Calculated properties

Calculations on an oxygen atom occupying a nitrogen lattice site (ON) (site 7 of 8) in ordered In0.125Ga0.875N [Pm, #6] (1/16 substitution) with HSE06 hybrid DFT yield a theoretical largest spacing between adjacent energy levels near the Fermi level of 1.870 eV and a theoretical occupied-unoccupied gap of 0.000 eV.

Calculations on Ca substituting for Hg in HgTe [F-43m] (1 in 16) with HISS yield a theoretical largest spacing between adjacent energy levels near the Fermi level of 0.555 eV and a theoretical occupied-unoccupied gap of 0.555 eV. Experimentally, undoped HgTe (zincblende, F-43m) has a band gap of 0.0 eV (298 K, zero-gap, direct).

With DD-r2SCANH, we obtain for the neutral barium vacancy (VBa) in Ba2LaNbO6 [R-3, #148] (periodic cell with 30 atoms) a theoretical largest spacing between adjacent energy levels near the Fermi level of 5.296 eV and a theoretical occupied-unoccupied gap of 5.296 eV.

Calculations on CdHg2S2Se [C2, #5] with HSE06+D3(BJ) yield a theoretical largest spacing between adjacent energy levels near the Fermi level of 1.736 eV and a theoretical occupied-unoccupied gap of 1.736 eV.

Calculations on a neutral native strontium interstitial (Sr_i) in ordered Sr0.5Ca0.5MoO4 [I-4m2, #119] (periodic cell with 36 atoms) with PBE0 yield a theoretical largest spacing between adjacent energy levels near the Fermi level of 3.010 eV, a theoretical occupied-unoccupied gap of 2.497 eV, a total spin magnetic moment of the cell of 0.000 μ_B and a maximum local spin moment of 0.503 μ_B.

With HSE06 hybrid DFT, we obtain for ordered In0.125Ga0.875As0.25Sb0.75 [P1, #1] a theoretical largest spacing between adjacent energy levels near the Fermi level of 0.626 eV and a theoretical occupied-unoccupied gap of 0.626 eV.

Calculations on a neutral native arsenic interstitial (As_i) in AgNi2AsO6 [R3, #146] (periodic cell with 40 atoms) with HISS (remark: doubtful: a label or description may not fit the structure that was computed) yield a theoretical largest spacing between adjacent energy levels near the Fermi level of 2.379 eV and a theoretical occupied-unoccupied gap of 2.379 eV.

Calculations on Cu10In5B5As2S18 [P1, #1] (pair arrangement: intermediate) with DFT (PBEsol) yield a theoretical largest spacing between adjacent energy levels near the Fermi level of 0.823 eV and a theoretical occupied-unoccupied gap of 0.000 eV.